DFT results

Formula  Space group  Theory  Energy of mixing ΔE_mix (reference states: MgPd5Al2 and MgPd5Ga2, both in space group I4/mmm) [meV/atom]
MgPd5AlGa  Fmm2  PET-OMat-S (machine-learned potential)  0.153